According to r2SCAN+D3(BJ)-ATM, the CdH2 (111) surface (space group Fm-3m) (8.8 Å film) has an IP of 4.57 eV.